First-principles data

According to rev-vdW-DF2, the reaction MoH2Cp2* → MoH2(cyclo[CCHCHCHCH])(Cp)* + H* on Mo(110) precovered with 4.6 NH per nm² (1.75 nm² cell) has a C-H distance in the transition state (breaking bond) of 1.53 Å, a magnitude of the transition state's imaginary frequency (rigid slab) of 1126 cm-1, a net Bader charge on the adsorbate in the transition state of -1.71 e and a zero-point correction to the forward barrier of -0.17 eV.
At the rev-vdW-DF2 level, CH3C(CH2)N(ads) → CH2C(CH2)N(ads) + H(ads) on Si-terminated NiSi2(111) shows a C-H distance in the transition state (breaking bond) of 1.71 Å, a magnitude of the transition state's imaginary frequency (rigid slab) of 822 cm-1, a net Bader charge on the adsorbate in the transition state of -1.92 e and a zero-point correction to the forward barrier of -0.17 eV.
According to rev-vdW-DF2, Ti(CH3)_ad → Ti(CH2)_ad + H_ad on Al-terminated γ-TiAl (110) (remark: the barrier may be too low, as DFT didn't follow the whole path) has a C-H distance in the transition state (breaking bond) of 1.56 Å, a magnitude of the transition state's imaginary frequency (rigid slab) of 1040 cm-1, a net Bader charge on the adsorbate in the transition state of -0.43 e and a zero-point correction to the forward barrier of -0.14 eV.
According to rev-vdW-DF2, CH4(ads) → CH3(ads) + H(ads) on Si-terminated Mo3Si(110) (remark: the barrier may be too low, as DFT didn't follow the whole path) has a C-H distance in the transition state (breaking bond) of 1.66 Å, a magnitude of the transition state's imaginary frequency (rigid slab) of 485 cm-1, a net Bader charge on the adsorbate in the transition state of -0.58 e and a zero-point correction to the forward barrier of -0.10 eV.
At the rev-vdW-DF2 level, hydrogen transfer from CH3NH* to the Sc/Si-terminated ScSi(010) surface (c < a < b axis convention) to give CH2NH* and H* shows a C-H distance in the transition state (breaking bond) of 1.97 Å, a magnitude of the transition state's imaginary frequency (rigid slab) of 649 cm-1, a net Bader charge on the adsorbate in the transition state of -1.06 e and a zero-point correction to the forward barrier of -0.19 eV.
According to rev-vdW-DF2, the elementary step cyclo[CCCHCHCHCH]* + O* -> cyclo[CCCCHCHCH]* + OH* on the Rh(211) surface has a C-H distance in the transition state (breaking bond) of 1.37 Å, a H-O distance in the transition state (forming bond) of 1.26 Å, a magnitude of the transition state's imaginary frequency (rigid slab) of 1417 cm-1, a net Bader charge on the adsorbate in the transition state of -1.01 e and a zero-point correction to the forward barrier of -0.16 eV.
At the rev-vdW-DF2 level, the elementary step C2H5* → CH3CH* + H* on the N-terminated (10-11) surface of ε-phase TaN shows a C-H distance in the transition state (breaking bond) of 1.51 Å, a magnitude of the transition state's imaginary frequency (rigid slab) of 1060 cm-1, a net Bader charge on the adsorbate in the transition state of -0.80 e and a zero-point correction to the forward barrier of -0.15 eV.
At the rev-vdW-DF2 level, the reaction CH2CHC* → CHCHC* + H* on Ru(0001) shows a C-H distance in the transition state (breaking bond) of 1.59 Å, a magnitude of the transition state's imaginary frequency (rigid slab) of 820 cm-1, a net Bader charge on the adsorbate in the transition state of -0.77 e and a zero-point correction to the forward barrier of -0.13 eV.
At the rev-vdW-DF2 level, CH3CCH2(ads) → CH3CCH(ads) + H(ads) on CoSi(100) with mixed Co/Si termination shows a C-H distance in the transition state (breaking bond) of 1.61 Å, a magnitude of the transition state's imaginary frequency (rigid slab) of 878 cm-1, a net Bader charge on the adsorbate in the transition state of -1.04 e and a zero-point correction to the forward barrier of -0.15 eV.
At the rev-vdW-DF2 level, the reaction cod* + O* → cyclo[CCH2CH2CHCHCH2CH2CH]* + OH* on Ir(211) (cod: 1,5-cyclooctadiene) shows a C-H distance in the transition state (breaking bond) of 1.41 Å, a H-O distance in the transition state (forming bond) of 1.17 Å, a magnitude of the transition state's imaginary frequency (rigid slab) of 1310 cm-1, a net Bader charge on the adsorbate in the transition state of -0.53 e and a zero-point correction to the forward barrier of -0.15 eV.
According to rev-vdW-DF2, the elementary step CH3N* + * → CH2N* + H* on Ni(111) has a C-H distance in the transition state (breaking bond) of 1.50 Å, a magnitude of the transition state's imaginary frequency (rigid slab) of 937 cm-1, a net Bader charge on the adsorbate in the transition state of -0.58 e and a zero-point correction to the forward barrier of -0.15 eV.
According to rev-vdW-DF2, the reaction Sc(C2H5)I2* → Sc(C2H4)I2* + H* on Al/Sc-terminated Al3Sc(111) (remark: the barrier may be too low, as DFT didn't follow the whole path) has a C-H distance in the transition state (breaking bond) of 1.66 Å, a magnitude of the transition state's imaginary frequency (rigid slab) of 790 cm-1, a net Bader charge on the adsorbate in the transition state of -0.56 e and a zero-point correction to the forward barrier of -0.15 eV.
At the rev-vdW-DF2 level, the reaction (EtCp)* → cyclo[C(CHCH3)CHCHCHCH]* + H* on Al-terminated RuAl(100) shows a C-H distance in the transition state (breaking bond) of 1.58 Å, a magnitude of the transition state's imaginary frequency (rigid slab) of 1178 cm-1, a net Bader charge on the adsorbate in the transition state of -1.41 e and a zero-point correction to the forward barrier of -0.20 eV.
According to rev-vdW-DF2, the elementary step cyclo[CCHCH2CHCHCHCHCH]* + O* -> cyclo[CCCH2CHCHCHCHCH]* + OH* on the Cu(111) surface has a C-H distance in the transition state (breaking bond) of 1.38 Å, a H-O distance in the transition state (forming bond) of 1.29 Å, a magnitude of the transition state's imaginary frequency (rigid slab) of 1504 cm-1, a net Bader charge on the adsorbate in the transition state of -1.35 e and a zero-point correction to the forward barrier of -0.16 eV.
According to rev-vdW-DF2, CH3N(CH2)CH3(ads) → CH3N(CH2)CH2(ads) + H(ads) on RhAl(110) with mixed Al/Rh termination has a C-H distance in the transition state (breaking bond) of 1.58 Å, a magnitude of the transition state's imaginary frequency (rigid slab) of 861 cm-1, a net Bader charge on the adsorbate in the transition state of -0.52 e and a zero-point correction to the forward barrier of -0.15 eV.
According to rev-vdW-DF2, the reaction CH3C(CH)CH3* → CH3C(C)CH3* + H* on Mo/N-terminated β-Mo2N(001) has a C-H distance in the transition state (breaking bond) of 1.60 Å, a magnitude of the transition state's imaginary frequency (rigid slab) of 696 cm-1, a net Bader charge on the adsorbate in the transition state of -0.98 e and a zero-point correction to the forward barrier of -0.09 eV.
According to rev-vdW-DF2, the elementary step cyclo[CH2CH2CH2CHCH]* → cyclo[CH2CH2CHCHCH]* + H* on the Co/Si-terminated CoSi2(110) surface has a C-H distance in the transition state (breaking bond) of 1.59 Å, a magnitude of the transition state's imaginary frequency (rigid slab) of 772 cm-1, a net Bader charge on the adsorbate in the transition state of -0.72 e and a zero-point correction to the forward barrier of -0.16 eV.
According to rev-vdW-DF2, H loss from CH2NH* to give CHNH* and H* on Si-terminated C49-TiSi2(021) (a axis shortest, b axis longest) has a C-H distance in the transition state (breaking bond) of 1.59 Å, a magnitude of the transition state's imaginary frequency (rigid slab) of 926 cm-1, a net Bader charge on the adsorbate in the transition state of -1.71 e and a zero-point correction to the forward barrier of -0.18 eV.
According to rev-vdW-DF2, the reaction CH3CNC(CH3)NC(CH2)CH2* → CH2C(CH2)NC(CH3)NCCH2* + H* on Ni-terminated δ-Ni2Si(100) (axes b < a < c) has a C-H distance in the transition state (breaking bond) of 1.54 Å, a magnitude of the transition state's imaginary frequency (rigid slab) of 938 cm-1, a net Bader charge on the adsorbate in the transition state of -1.24 e and a zero-point correction to the forward barrier of -0.16 eV.
At the rev-vdW-DF2 level, the reaction CH2* + O* → CH* + OH* on the W(110) surface shows a C-H distance in the transition state (breaking bond) of 1.59 Å, a H-O distance in the transition state (forming bond) of 1.24 Å, a magnitude of the transition state's imaginary frequency (rigid slab) of 1444 cm-1, a net Bader charge on the adsorbate in the transition state of -1.76 e and a zero-point correction to the forward barrier of -0.10 eV.